Within DFT-r2SCAN, NaBa2LaF8 (I-4m2) is found to have a Na-site Vzz of -0.146 ×10²¹ V/m², a Na-site field-gradient asymmetry parameter of 0.00, an abs(CQ) for Na of 0.366 MHz, a maximum sodium nuclear quadrupole resonance (NQR) frequency of 0.183 MHz, a La-site Vzz of -1.15 ×10²¹ V/m² and a La-site field-gradient asymmetry parameter of 0.00.